Computed values

1. silver copper ruthenium oxide AgCuRuO₄ (Imma, No. 74): HSE06 electronic permittivity 9.47, refractive index 3.08, birefringence 0.649, reflectance below the gap 0.260, electronic polarisability 14.9 Å³ per formula unit
2. nickel cobalt rhodium oxide NiCoRhO₄ (P4₁22, No. 91): r2SCAN+U rms displacement at 298 K (Ni, c) 0.066 Å, rms displacement at 298 K (Ni, perpendicular to c) 0.065 Å, rms displacement at 298 K (Co, c) 0.070 Å, rms displacement at 298 K (Co, perpendicular to c) 0.071 Å, rms displacement at 298 K (Rh, c) 0.055 Å, rms displacement at 298 K (Rh, perpendicular to c) 0.057 Å
3. Tl2SiSe3 (P-1): HSE06 with spin–orbit coupling undoped Seebeck coefficient with scattering by density of states (900 K) 93 μV/K
4. silver zirconium fluoride AgZrF₆ (P1̄, No. 2): r2SCAN and HSE06 electronic permittivity 2.43, ionic permittivity 6.37, refractive index 1.56, birefringence 0.140, reflectance below the gap 0.048, electronic polarisability 9.55 Å³ per formula unit
5. zirconium titanium nitride ZrTiN₂ (R3̄m, No. 166): r²SCAN rms displacement along one axis at 0 K (Zr) 0.032 Å, rms displacement along one axis at 0 K (Ti) 0.041 Å, rms displacement along one axis at 0 K (N) 0.051 Å
6. BaSi₆ON₈ (Imm2, No. 44): r²SCAN band edge's slope at 300 K (conduction edge at a fixed lattice) -0.33 meV/K, band edge's zero point shift (conduction edge at a fixed lattice) -206 meV, band edge's shift at 300 K (conduction edge at a fixed lattice) -268 meV
7. MgS (F-43m): r²SCAN elastic constant (C11) 75.2 GPa, elastic constant (C12) 52.3 GPa, elastic constant (C44) 32.1 GPa
8. Nd3GaO6 (Cmc21), at 300 K: r²SCAN lattice thermal conductivity 4.7 W/(m K), isotopically pure lattice thermal conductivity 4.7 W/(m K), lattice thermal conductivity in 100 nm grains 2.9 W/(m K), lattice thermal diffusivity 2.1 mm²/s, isochoric heat capacity 2.25 MJ/(m³ K), heat capacity weighted anharmonic linewidth percent of frequency 2.1
9. NaBC6H3F5 (P21): r2SCAN+rVV10 highest phonon frequency 2415 cm-1, highest longitudinal phonon frequency at gamma 2415 cm-1, mean phonon frequency 760 cm-1, Debye temperature of the mean phonon frequency 1457 K, widest phonon gap 651 cm-1, zero point energy 141.3 meV/atom
10. Ga₂Se₂S (Cc, No. 9): r²SCAN (remark: without LO-TO splitting) top optical phonon 325 cm⁻¹
11. TlAs₄F₁₃ (I4̄, No. 82): r²SCAN energy of formation -2.3 eV per atom
12. calcium nickel oxide Ca₄NiO₆ (R3̄c, No. 167): r2SCAN+U with spin–orbit coupling (remark: The holes are so heavy that they may hop rather than move in bands, which the calculation assumes) undoped conductivity over relaxation time (a, 900 K) 0.00014 ×10¹⁸ per Ω m s, undoped conductivity over relaxation time (c, 900 K) 0.00015 ×10¹⁸ per Ω m s
13. Ca₅Se₄S (Immm, No. 71), at 600 K: r2SCAN+rVV10 lattice thermal conductivity within one 100 nm grain (a) 3.8 W/(m K), lattice thermal conductivity within one 100 nm grain (b) 4.0 W/(m K), lattice thermal conductivity within one 100 nm grain (c) 2.7 W/(m K)
14. Sr₂Pb₂YCu₃O₈ (Pmna, No. 53): HSE06 electronic permittivity 5.39, refractive index 2.32, birefringence 0.099, reflectance below the gap 0.158, electronic polarisability 32.5 Å³ per formula unit
15. YOS (Cmce): r²SCAN (remark: without LO-TO splitting) top optical phonon 572 cm⁻¹
16. BiRe2O6 (C2/c), electrons: HSE06 with spin–orbit coupling Seebeck coefficient at 900 K (doping 1e+18 per cm³) -8 μV/K, Seebeck coefficient at 900 K (doping 1e+19 per cm³) -8 μV/K, Seebeck coefficient at 900 K (doping 1e+20 per cm³) -7 μV/K, Seebeck coefficient at 900 K (doping 1e+21 per cm³) -1 μV/K